Computed values

Task: estimate the r2SCAN meta-GGA result for Th2GeO2S (P4/nmm).
Answer: formation energy -2.8 eV/atom

Q: What does r2SCAN meta-GGA give for Au2 In2 Sn1 (P63/mmc)?
A: The formation energy is -0.2 eV/atom.

Task: estimate the r2SCAN meta-GGA result for Co1 Mn3 V2 (P4/mmm).
Answer: formation energy -0.2 eV/atom

Q: What does r2SCAN meta-GGA give for Ba10CuB5N12 (P42/m)?
A: The formation energy is -1.1 eV/atom.

Q: What does r²SCAN+rVV10 give for Cs1 Te2 Zr6 (I4/mmm)?
A: The formation energy is -0.5 eV/atom.

Q: What does r2SCAN meta-GGA give for Ir3 Sc4 Sn1 (P4/mmm)?
A: The formation energy is -0.9 eV/atom.

Q: What does r2SCAN meta-GGA give for Al13 Sc5 Ti2 (P4/mmm)?
A: The formation energy is -0.4 eV/atom.

Task: estimate the r2SCAN meta-GGA result for wurtzite lithium fluoride.
Answer: formation energy -3.1 eV/atom
In the lab, LiF (rock-salt, Fm-3m) shows a formation enthalpy of -146.3 kcal/mol.

Task: estimate the r2SCAN meta-GGA result for Ac1 Al2 La1 O6 (Fm-3m).
Answer: formation energy -3.6 eV/atom

Task: estimate the r²SCAN+rVV10 result for Rb3 Ta1 Te4 (I-43m).
Answer: formation energy -0.9 eV/atom

Q: What does r²SCAN+rVV10 give for Nb1 Pt2 (Immm)?
A: The formation energy is -0.8 eV/atom.

Task: estimate the r2SCAN meta-GGA result for Sc2(CN2)3 (scandium carbodiimide) (R-3c).
Answer: formation energy -0.9 eV/atom

Task: estimate the r2SCAN meta-GGA result for Ni2 Ru1 Ta1 (Cmcm).
Answer: formation energy -0.3 eV/atom

Task: estimate the r2SCAN meta-GGA result for F1 Ge1 Li1 O2 (Pm).
Answer: formation energy -2.3 eV/atom

Task: estimate the r²SCAN+U result for Ge3 Ni10 O16 (R-3m).
Answer: formation energy -1.5 eV/atom

Task: estimate the r2SCAN meta-GGA result for B9 C19 K3 N4 (P-6m2).
Answer: formation energy -0.3 eV/atom

Task: estimate the r2SCAN meta-GGA result for Ga2 Ge2 Ir2 Ni1 (P4/mmm).
Answer: formation energy -0.2 eV/atom

Task: estimate the r²SCANh result for Bi15 Lu15 O48 Pb1 Pd1 (R3).
Answer: formation energy -2.4 eV/atom

Q: What does r2SCAN meta-GGA give for In1 Pt1 Sn1 (P4/mbm)?
A: The formation energy is -0.4 eV/atom.

Task: estimate the r2SCAN meta-GGA result for Bi5 Cu1 Mo4 O20 (C2/c).
Answer: formation energy -1.7 eV/atom

Q: What does HSE06 hybrid DFT give for Ca2Nd2Mn2O9 (P321)?
A: The formation energy is -2.7 eV/atom.

Q: What does r²SCAN+D4 give for Cl1 Sc1 Se1 (Pmmn)?
A: The formation energy is -2.2 eV/atom.

Task: estimate the HSE06 hybrid DFT result for Ba2 Ir1 Nb1 O6 (P63/mmc).
Answer: formation energy -2.5 eV/atom

Task: estimate the r2SCAN meta-GGA result for Ir2 N3 Ti4 (R-3m).
Answer: formation energy -1.4 eV/atom

Q: What does r2SCAN meta-GGA give for Cs4 Se4 Sn1 (P-43m)?
A: The formation energy is -1.2 eV/atom.

Q: What does r2SCAN meta-GGA give for Ba1 Cu2 O4 (C2/m)?
A: The formation energy is -1.4 eV/atom.

Q: What does r2SCAN meta-GGA give for Cs2Hg (P-3m1)?
A: The formation energy is -0.1 eV/atom.

Q: What does r²SCAN+rVV10 give for Br2 F2 Pt1 (P21/c)?
A: The formation energy is -0.9 eV/atom.

Task: estimate the r2SCAN meta-GGA result for Bi7 O32 Tl1 V8 (P1) (no spin).
Answer: formation energy -2.1 eV/atom

Task: estimate the r²SCANh result for ζ-vanadium(V) oxide.
Answer: formation energy -2.5 eV/atom
In the lab, V2O5 (Pmmn) shows a formation enthalpy of -1559 kJ/mol (298 K).

Q: What does r²SCAN+U+rVV10 give for Li2 Ni5 O6 (P-3m1)?
A: The formation energy is -1.4 eV/atom.

Task: estimate the r²SCAN+rVV10 result for α-quartz-type GaAsO4 (P3121).
Answer: formation energy -1.7 eV/atom
Experiment gives it a formation enthalpy of -240.6 kcal/mol (298 K).